Computed values

Calculations on the reaction W(CO)6 → W(CO)5* + CO at a full inhibitor layer of (dimethylamino)trimethylsilane (bound by SiMe3(NMe2) + H* → SiC3H9* + C2H7N; 2.8 per nm²), less one molecule per cell, on amorphous SiO2 with 4.1 OH per nm² (1.45 nm² cell, gas at 10 Pa) with transition-state theory on r²SCAN+rVV10 (remark: not checked against measurements; one patch of a glass that a learned potential made; the slab has a lower form; with estimated vibrations) yield an Arrhenius E_a of the reaction from the adsorbed state at 250 °C of 1.66 eV, a lg(A/s⁻¹) for the forward reaction of the adsorbed reactant, T = 250 °C of 12.1, a common logarithm of the forward reaction rate coefficient (per second, from the adsorbed state) at 250 °C of -3.9, a log10 k_r (reverse reaction, k_r in s⁻¹) at 250 °C of 8.1, an Arrhenius-form activation energy for release of the gaseous product from the surface at 250 °C of 0.08 eV and a log10 of the pre-exponential factor for product desorption in s⁻¹ at 250 °C of 13.7.
Calculations on the reaction N-H* + Ru(EtCp)2 → N-Ru(EtCp)* + EtCpH (Ru(EtCp)2 = bis(ethylcyclopentadienyl)ruthenium) at a full inhibitor layer of 2,2,6,6-tetramethyl-3,5-heptanedione (enol) (bound by Hthd + NH2* → C11H19O2* + NH3; 1.7 per nm²) on amorphous Si3N4 film surface with NH2 and NH site densities of 4.3 and 4.3 nm⁻², respectively (1.16 nm² cell, gas at 10 Pa) with transition-state theory on rev-vdW-DF2//r²SCAN+rVV10 (remark: not checked against measurements; from a constrained structure, not a true saddle; its edge-sharing tetrahedra may be unusually reactive; one patch of a glass that a learned potential made; the slab has a lower form; with estimated vibrations) yield an Arrhenius E_a of the reaction from the adsorbed state at 250 °C of 8.23 eV, a common logarithm of the forward reaction rate coefficient (per second, from the adsorbed state) at 250 °C of -66.4 and a log10 of the reaction probability at 250 °C of -78.7.
With transition-state theory on r²SCAN+rVV10, we obtain for the reaction O-H* + SiH3Me → O-SiH2Me* + H2 (SiH3Me = methylsilane) on amorphous HfO2 with 6.7 OH/nm² (1.19 nm² cell, gas at 10 Pa) (remark: this method missed its lab check on sticking probabilities; one patch of a glass that a learned potential made; other bonds change too) an Arrhenius E_a of the reaction from the adsorbed state at 250 °C of 0.53 eV, a lg(A/s⁻¹) for the forward reaction of the adsorbed reactant, T = 250 °C of 11.0, a common logarithm of the forward reaction rate coefficient (per second, from the adsorbed state) at 250 °C of 5.9, a log10 k_r (reverse reaction, k_r in s⁻¹) at 250 °C of 2.0 and a log10 of the reaction probability at 250 °C of -5.0.
With transition-state theory on r²SCAN+rVV10, we obtain for the reaction HfI4 → HfI3* + I* at a full inhibitor layer of pyridine (bound by pyridine → pyridine*; 2.5 per nm²), less one molecule per cell, on bare Ru(0001) slab (1.57 nm² cell, gas at 10 Pa) (remark: not checked against measurements; other bonds change too; the inhibitors move aside, over an unknown barrier; with estimated vibrations) an Arrhenius E_a of the reaction from the adsorbed state at 250 °C of 0.23 eV, a lg(A/s⁻¹) for the forward reaction of the adsorbed reactant, T = 250 °C of 13.1, a common logarithm of the forward reaction rate coefficient (per second, from the adsorbed state) at 250 °C of 10.9, a log10 k_r (reverse reaction, k_r in s⁻¹) at 250 °C of 11.4 and a log10 of the forward rate per site in s⁻¹ at 250 °C, ignoring the reverse reaction of 3.9.
With transition-state theory on optB88-vdW//r²SCAN+rVV10, we obtain for the reaction MoCl5 → MoCl4* + Cl* at a full inhibitor layer of butyl(dimethylamino)dimethylsilane (bound by SiMe2(nBu)(NMe2) → SiC8H20N* + ½ H2; 2.0 per nm²), less one molecule per cell, on bare W(110) (1.48 nm² cell, gas at 10 Pa) (remark: not checked against measurements; from a constrained structure, not a true saddle; its electronic state is in doubt; with estimated vibrations) an Arrhenius E_a of the reaction from the adsorbed state at 400 °C of 0.47 eV, a common logarithm of the forward reaction rate coefficient (per second, from the adsorbed state) at 400 °C of 9.7 and a log10 of the forward rate per site in s⁻¹ at 400 °C, ignoring the reverse reaction of 4.1.
Calculations on the reaction O-H* + MoCp2H2 → O-MoH2(C5H5)* + CpH (MoCp2H2 = bis(cyclopentadienyl)dihydridomolybdenum) at a full inhibitor layer of acetylacetone (enol) (bound by Hacac + OH* → C5H7O2* + H2O; 3.6 per nm²), less one molecule per cell, on amorphous Al2O3 with 7.2 OH/nm² (1.11 nm² cell, gas at 10 Pa) with transition-state theory on optB88-vdW//r²SCAN+rVV10 (remark: not checked against measurements; an unconfirmed saddle; one patch of a glass that a learned potential made; the slab has a lower form; with estimated vibrations) yield an Arrhenius E_a of the reaction from the adsorbed state at 250 °C of 2.32 eV, a common logarithm of the forward reaction rate coefficient (per second, from the adsorbed state) at 250 °C of -10.1 and a log10 of the reaction probability at 250 °C of -20.6.
With transition-state theory on r²SCAN+rVV10, we obtain for the reaction HfI4 → HfI3* + I* at a full inhibitor layer of 3-hexyne (bound by hexyne → C6H9* + ½ H2; 2.7 per nm²), less one molecule per cell, on bare Cu(111) slab (1.48 nm² cell, gas at 10 Pa) (remark: not checked against measurements; the inhibitors move aside, over an unknown barrier; with estimated vibrations) an Arrhenius E_a of the reaction from the adsorbed state at 250 °C of 0.13 eV, a lg(A/s⁻¹) for the forward reaction of the adsorbed reactant, T = 250 °C of 13.1, a common logarithm of the forward reaction rate coefficient (per second, from the adsorbed state) at 250 °C of 11.9, a log10 k_r (reverse reaction, k_r in s⁻¹) at 250 °C of 7.8 and a log10 of the reaction probability at 250 °C of 0.0.